r2SCAN ΔSCF on r2SCAN+rVV10 geometries gives a surface Ti atom (bonded to 8 Si, and to N of the adsorbate; 0.1 Å below the adsorbate-free surface's top heavy atom) beside intact adsorbed NH on bare (001) surface of C54-TiSi2 (surface concentration Γ = 0.64 nm⁻²) (remark: its lab check passed, but had no case like this; the thin slab distorts; the surface is metastable, as it has a lower form) a Ti 2p3/2 binding energy shift relative to the substrate peak of 0.45 eV, a Ti 2p3/2 CLS in the initial-state approximation, relative to the substrate peak of 0.84 eV and a Ti 2p3/2 XPS shift due to final-state effects, measured from the substrate's own peak of -0.39 eV.
r2SCAN gives interstitial Ni at the C core of the vacancy-type Frank partial dislocation in SiC (space group P6_3mc, No. 186) (4H, 1/4[0001] Burgers vector, ⟨11-20⟩ line, (0001) fault, lowest core configuration found, one defect per 12.3 Å of dislocation line) (remark: this method missed its lab check in Si; the clean core has a lower form, which was corrected for; the core shifts or is rebuilt, so it depends on the defects' spacing) an Eb to the dislocation (q = 0, Eb > 0 attractive) of 3.91 eV and an Eb to the dislocation (q = +1, Eb > 0 attractive) of 4.83 eV.
HSE06 gives In-site Au in zinc-blende InSb (space group F-43m, No. 216) (remark: this charge state isn't settled) a nearest-neighbour Au–Sb distance, charge state 0 of 2.66 Å, an Au displacement from the ideal lattice site, charge state 0 of 0.00 Å, a nearest-neighbour Au–Sb distance, charge state -1 of 2.67 Å and an Au displacement from the ideal lattice site, charge state -1 of 0.00 Å.
PBEsol on HSE06 geometries gives Li on Al's site next to Mg on Al's site in wurtzite AlN (space group P63mc) (charge 0, spin 3/2, about Cs symmetry, nucleus: Al with 4 N at 1.87 to 1.89 Å, 3.74 Å from the atom with the most spin, mean of 2 alike) a ²⁷Al quadrupolar coupling constant of 3.16 MHz and a ∫(ρ↑ − ρ↓) dV over the atom's Voronoi cell of 0.000 electrons.
r2SCAN+rVV10 with HSE06 band edges gives Al-site Au in ordered AlSb0.75As0.25 (space group P-43m, No. 215) (ordered structure, atoms exchanged with the bulk elements) (remark: not checked against measurements) a defect formation energy with EF halfway between the VBM and CBM of 1.92 eV and a preferred defect charge q with the electron chemical potential at mid-gap of -1 e.
r2SCAN gives an In atom (neighbours O at 2.04, 2.13, 2.13, 2.16, 2.28 and 2.65 Å; nearest metal Ga at 2.93 Å; 6.49 Å from the defect) at an O vacancy holding one H (charge 0; as H on metal; the missing O was bonded to 3 In and 1 Zn; nearest metals Zn at 1.8 Å, In at 2.2 Å, In at 2.4 Å, In at 2.6 Å and Zn at 3.0 Å) in InGaZnO4 (amorphous) (remark: a learned potential made the glass; it may ionize in a larger cell; this form is never the stable one in HSE06) a spin-up minus spin-down s-electron count in the atomic PAW sphere of 0.002 electrons, a np↑ − np↓ within the atomic PAW sphere of 0.001 electrons and an on-site d spin population (PAW sphere) of 0.000 electrons.
harmonic transition-state theory on rev-vdW-DF2 predicts that the reaction Ir(C2H4)2(Cp)* → Ir(C2H4)2* + (Cp)* on Ir(211) precovered with 7.7 O per nm² (1.82 nm² cell) (remark: this method missed its lab check on clean surfaces' barriers; the barrier may be too high, as the path starts above the reactants' lowest state; a lower path may have been missed; DFT didn't follow the whole path; may be too fast, as any rise to the separated fragments isn't counted) has a log10 kf(200 °C) in s⁻¹ of -1.1, a log10 kf(300 °C) in s⁻¹ of 1.2 and a log10 kf(400 °C) in s⁻¹ of 2.8.
harmonic transition-state theory on RPBE//rev-vdW-DF2 predicts that the reaction Rh(acac)(cod)* → Rh(acac)* + cod* on Rh(211) precovered with 7.9 O per nm² (1.78 nm² cell, acac: acetylacetonate, cod: 1,5-cyclooctadiene) (remark: the surface itself rearranges; DFT didn't follow the whole path; may be too fast, as any rise to the separated fragments isn't counted; the reactant is unbound in this method, so this means little) has a log10 kf(200 °C) in s⁻¹ of -1.2, a log10 kf(300 °C) in s⁻¹ of 1.5 and a log10 kf(400 °C) in s⁻¹ of 3.3.
DD-r2SCAN + one-dimensional multiphonon theory with HSE06 coupling gives Ni on Ge's site in rutile GeO2 (space group P42/mnm) (net spin 0 μB at charge 0 and 1 μB at charge -1) (remark: other routes probably dominate; such values missed their lab check badly, and real capture can be far faster) a direct NMP hole capture cross section, 300 K, charge state -1 of 6.1e-21 cm².
PBEsol ΔSCF on r2SCAN+rVV10 geometries predicts that a surface Si atom (bonded to 4 Si; 1.9 Å below the adsorbate-free surface's top heavy atom; one of 2 alike) beside reacted InMe3 (split into CH3In (on Si) and 2 × CH3 (on Si)) on bare Si(111), with adatoms and rest atoms (2×2) (surface concentration Γ = 0.65 nm⁻²) (remark: its lab check passed, but had no case like this; the real surface's full reconstruction is left out; other products may be lower) has a Si 2p3/2 binding energy (referenced to the vacuum level of the adsorbate-free surface, calibrated to one measured line) of 104.03 eV and a Si 2p3/2 binding energy shift relative to the substrate peak of -0.19 eV.
PBEsol on r2SCAN geometries gives Al-site Ge in IrAl (space group Pm-3m, No. 221) (remark: not checked against measurements) a Ge impurity formation energy, referenced to bulk Ge and bulk Al of 2.39 eV.
RPBE//rev-vdW-DF2 gives CCCC* dissociation into CCC* and C* on the Al/Ru-terminated RuAl(110) surface an activation barrier relative to the adsorbed reactant of 1.23 eV.
r2SCAN+rVV10 gives the added Hf atom (originally bonded to 6 F) carrying 4 OCH3 (the surface has 4 F fewer) on HfF4(100) with a single HfF4 unit added (simulation cell with a 1.52 nm² cross-section parallel to the surface) a Bader charge of the Hf atom of 2.77 e, a combined Bader charge of the ligands of -2.47 e, a Δz(Hf), outward positive of -0.41 Å, a length of the shortest bond between Hf and a surface atom of 2.10 Å and a number of unbroken bonds between the Hf atom and the surface of 2.
HSE06 on r2SCAN geometries predicts that an O atom (bonded to 3 Ga at 1.85 to 1.90 Å) in Ga2O3 (amorphous) (pristine, quenched model 8) (remark: such values missed their lab check; a learned potential made the glass) has an electric quadrupole coupling constant C_Q of the O-17 nucleus of 6.24 MHz.
r2SCAN ΔSCF on r2SCAN+rVV10 geometries gives a C atom (bonded to 2 H and 2 C; one of 2 alike) of intact adsorbed butanal on bare Ru(0001) surface (surface concentration Γ = 0.99 nm⁻²) (remark: not checked against measurements) a core-level C 1s binding-energy shift (relative to C bonded to 2 H and 2 C in gaseous butanal, a mean over 2 such atoms, after adding the adsorbate-free surface's work function) of -1.26 eV, an initial-state part of the C 1s shift (relative to C bonded to 2 H and 2 C in gaseous butanal, a mean over 2 such atoms, after adding the adsorbate-free surface's work function) of 1.10 eV and a final-state (screening) part of the C 1s shift (relative to C bonded to 2 H and 2 C in gaseous butanal, a mean over 2 such atoms, after adding the adsorbate-free surface's work function) of -2.36 eV.
r2SCAN gives an O atom (bonded to 2 In and 2 Zn; 3.39 Å from the defect) at interstitial H (charge +1; as a hydroxyl; nearest metals In at 2.4 Å, In at 2.6 Å, Zn at 2.8 Å, In at 2.8 Å and In at 2.8 Å) in amorphous In-Zn oxide (In:Zn = 5:1) (remark: such values missed their lab check; a learned potential made the glass) an electric quadrupole coupling constant C_Q of the O-17 nucleus of 2.19 MHz and an asymmetry parameter η of the electric field gradient tensor of 0.80.